SiO₂ (amorphous, Si-CH₃ coverage 4.1 nm⁻²), intact adsorbed aniline, areal coverage of 0.69 per square nanometer / r2SCAN on r2SCAN+rVV10 geometries (remark: one small patch, and a learned potential made the glass) / adsorbate-induced vacuum level shift relative to the adsorbate-free surface: 0.19 eV
bare monoclinic-phase HfO₂ (001) substrate, reacted EtOH (split into C2H5O (on Hf) and H (on O)), areal coverage of 0.95 per square nanometer / r2SCAN on r2SCAN+rVV10 geometries (remark: the surface is metastable, as it has a lower form; other products may be lower) / adsorbate-induced vacuum level shift relative to the adsorbate-free surface: -0.30 eV
4H-SiC(0001) with a monolayer of OH (one on each top Si site), adsorbed product of the step O-H* + Hf(NMe2)4 → O-Hf(NMe2)3* + HNMe2, areal coverage of 1.02 per square nanometer / r2SCAN on r2SCAN+rVV10 geometries (remark: an idealized termination; the product may have lower forms) / adsorbate-induced vacuum level shift relative to the adsorbate-free surface: -0.22 eV
β-Si3N4(0001) with 6.0 F and 6.0 NH per nm², reacted F2 (split into F (on N) and F (on Si)), coverage 0.67 per nm² / r2SCAN on r2SCAN+rVV10 geometries (remark: other products may be lower) / adsorbate-induced vacuum level shift relative to the adsorbate-free surface: 0.30 eV
bare amorphous InGaZnO4, reacted EtSH (split into C2H5S (on Zn) and H (on O)), coverage 0.86 per nm² / r2SCAN on r2SCAN+rVV10 geometries (remark: one small patch, and a learned potential made the glass; other products may be lower) / adsorbate-induced vacuum level shift relative to the adsorbate-free surface: -0.89 eV
fluorine-passivated Si(100)-2×1 surface with a single F on every dimer atom, reacted SiHMe3 (split into C3H9FSi (with F from the slab, with no bond to the surface) and H (on Si)), areal coverage of 0.85 per square nanometer / r2SCAN on r2SCAN+rVV10 geometries (remark: other products may be lower) / adsorbate-induced vacuum level shift relative to the adsorbate-free surface: -0.99 eV
adsorbate-free (100) surface of Si₀.₅Ge₀.₅ with p(2×2)-ordered tilted dimers, reacted SiMe2(NMe2)2 (split into C4H12NSi (on Ge and Si) and C2H6N (on Si)), areal coverage of 0.82 per square nanometer / r2SCAN on r2SCAN+rVV10 geometries (remark: one random arrangement of the alloy; other products may be lower) / adsorbate-induced vacuum level shift relative to the adsorbate-free surface: -1.30 eV
hydroxylated α-Al₂O₃(0001) (15.3 bridging OH/nm²), intact adsorbed EtOH, areal coverage of 0.73 per square nanometer / r2SCAN on r2SCAN+rVV10 geometries / adsorbate-induced vacuum level shift relative to the adsorbate-free surface: 0.02 eV
hydroxylated rutile SnO2(110), with 4.7 terminal OH and 4.7 bridging OH per nm², adsorbed product of the step O-H* + MoO2Cl2 → O-MoO2Cl* + HCl, areal coverage of 0.78 per square nanometer / r2SCAN on r2SCAN+rVV10 geometries (remark: the product may have lower forms) / adsorbate-induced vacuum level shift relative to the adsorbate-free surface: 0.66 eV
hydroxyl-terminated bixbyite In₂O₃(111) with 3.4 bridging OH groups per square nanometer, adsorbed product of the step OH* + MeSO3H → O3SMe* + H2O, areal coverage of 0.56 per square nanometer / r2SCAN on r2SCAN+rVV10 geometries (remark: the product may have lower forms) / adsorbate-induced vacuum level shift relative to the adsorbate-free surface: -0.25 eV
bare InP(110), reacted HBr (split into Br (on In) and H (on P)), coverage 0.68 per nm² / r2SCAN on r2SCAN+rVV10 geometries (remark: other products may be lower) / adsorbate-induced vacuum level shift relative to the adsorbate-free surface: 0.31 eV
bare AlN (10-10) substrate, intact adsorbed WF6, areal coverage of 1.08 per square nanometer / r2SCAN on r2SCAN+rVV10 geometries (remark: partly dissociated, with a bond stretched by over 18%; at best metastable, as a reacted form is lower) / adsorbate-induced vacuum level shift relative to the adsorbate-free surface: 0.74 eV